First-principles data

K3TaNb2O9 [Cm] (+2% biaxial strain in the (100) plane) was studied in DFT (PBEsol), where its maximum distance from O to its first-shell neighbors equals 2.181 Å and its lattice strain perpendicular to the (100) planes equals -1.460 %.
La1 Lu1 O6 Sc2 [No. 6] was studied in SevenNet-0+D3(BJ) (machine-learned potential) (remark: without LO-TO splitting), where its top zone-centre optical mode equals 649 cm^-1.
Within HSE06@PBE, lithium metasilicate (Li2SiO3) [No. 36] is found to have a calculated minimum vertical band gap of 7.408 eV.
Dy2 K1 Rb1 S4 [No. 12] was studied in DFT (PBE), where its net magnetization equals 1.2 μB per atom.
Within PET-MAD-S 1.6 (machine-learned potential), Au4 Li12 O11 S1 [No. 38] is found to have an atomic volume of 11 Å³/atom.
Ge3 N8 Sn3 [No. 6] was studied in DFT (PBEsol), where its formation energy from the elements equals 0.1 eV/atom.
Within vdW-DF-C09, Co1 Fe3 [No. 123] is found to have an atomic volume of 11 Å³/atom.
Within DFT (PBEsol), C1 Nb1 S1 Sc1 [No. 160] is found to have an electronic density of states near the Fermi level (within about 0.2 eV) of 0.308 states/eV per atom and a mean carrier speed at the Fermi energy of 3.235 10⁵ m/s.
antiperovskite La3InN [Pm-3m] was studied in DFT (PBE), where its electronic density of states near the Fermi level (within about 0.2 eV) equals 0.522 states/eV per atom, its G_VRH equals 42.34 GPa, its Young's modulus E in the Hill approximation equals 104.7 GPa, its stiffness matrix element C11 equals 127.1 GPa, its stiffness matrix element C12 equals 35.58 GPa and its stiffness matrix element C44 equals 40.22 GPa.
Fe1 Mn1 Ni3 Pd3 [No. 38] (+3% equibiaxial strain in (001), other strain components zero) was studied in DFT (PBEsol), where its mean distance to the closest neighbouring atom equals 2.582 Å, its shortest center-to-vertex distance in the Ni coordination polyhedron equals 2.569 Å and its maximum distance from Ni to its first-shell neighbors equals 2.724 Å.
Within HSE06@PBE, Hf1 O6 Pb2 Zr1 [No. 160] (remark: doubtful: the step to a band edge, which was taken from another method's bands, may not hold here) is found to have a calculated minimum vertical band gap of 4.500 eV.
Ge1 Ni2 Ru1 [No. 225] was studied in DFT (PBE) (remark: without LO-TO splitting), where its top zone-centre optical mode equals 186 cm^-1.
F1 Ge2 N1 [No. 31] was studied in DFT (LDA), where its atomic volume equals 14 Å³/atom.
Within DFT (PBE), β-sodium disulfide (at a pressure of 6 GPa) is found to have an electron effective mass m* of 0.58 m0.
Mn2 Ti1 [No. 194] ((0001) plane strained biaxially by +1.2%) was studied in DFT (PBE), where its calculated band gap equals 0.0 eV.
Within PET-OMat-S (machine-learned potential), Ge2 Ni3 Ru1 Si2 [No. 6] is found to have a lowest optical-branch frequency at the BZ center (negative for an imaginary mode) of 115.7 cm^-1.